1. Sc2WRuC3 [Cm]: DFT-r2SCAN absorption of a small sphere in water (400 to 700 nm) 16 μm²/μm³, absorption of a small sphere in water (700 to 1350 nm) 5.5 μm²/μm³
2. CuNb<sub>2</sub>O<sub>6</sub> (copper niobate) [C2]: DFT-HSE06 theoretical least direct gap 3.20 eV
3. PdAu<sub>3</sub>Al<sub>2</sub> [C2/m]: DFT-r2SCAN colour CIELAB (L*) 84, colour CIELAB (a*) 1, colour CIELAB (b*) 9, colour CIELAB (C*) 9
4. YHfIn<sub>6</sub> [P4/mmm]: DFT-r2SCAN electrons per atom (filled shells, Y 4d) 2.4, band centre from the Fermi level (filled shells, Y 4d) -2.44 eV, electrons per atom (filled shells, Hf 5d) 3.2, band centre from the Fermi level (filled shells, Hf 5d) -2.33 eV, electrons per atom (filled shells, In 5s) 1.1, band centre from the Fermi level (filled shells, In 5s) -5.81 eV